Relaxed structures from a DFT study of the gas-phase oxidative addition Ru(PhEt) + HBr → RuH(PhEt)Br; PhEt: ethylbenzene

They can include metastable forms and fragments. Learned potentials proposed many of the starting structures.

A free molecule (1 Br, 8 C, 11 H and 1 Ru atoms, singlet), relaxed in ωB97X-D3(BJ):
21
pbc="F F F"
Ru 0.389 0.669 1.471
Br -1.827 1.457 2.001
C -2.12 0.22 -1.824
H -3.112 -0.123 -2.152
H -1.546 0.48 -2.728
H -2.259 1.129 -1.218
C -1.434 -0.868 -1.005
H -1.303 -1.784 -1.61
H -2.079 -1.146 -0.156
C -0.087 -0.498 -0.434
C 0.429 -1.263 0.678
H -0.168 -2.09 1.068
C 1.703 -0.996 1.262
H 2.063 -1.615 2.085
C 2.41 0.166 0.873
H 3.325 0.464 1.385
C 1.801 1.028 -0.08
H 2.263 1.995 -0.293
C 0.622 0.645 -0.807
H 0.208 1.334 -1.543
H 0.721 0.796 3.027

The reactants' complex (1 Br, 8 C, 11 H and 1 Ru atoms, triplet), relaxed in ωB97X-D3(BJ):
21
pbc="F F F"
Ru -0.129 1.028 1.101
C -1.834 -1.43 -1.182
H -1.628 -2.203 -0.424
H -2.436 -0.643 -0.702
H -2.44 -1.897 -1.975
C -0.544 -0.84 -1.752
H 0.028 -1.629 -2.273
H -0.796 -0.089 -2.518
C 0.354 -0.189 -0.72
C 0.798 -0.914 0.426
H 0.463 -1.943 0.576
C 1.642 -0.311 1.397
H 1.954 -0.879 2.276
C 2.072 1.036 1.229
H 2.718 1.504 1.974
C 1.654 1.766 0.08
H 1.972 2.802 -0.054
C 0.8 1.157 -0.886
H 0.478 1.725 -1.762
Br -2.259 0.382 2.333
H -2.867 1.566 2.855
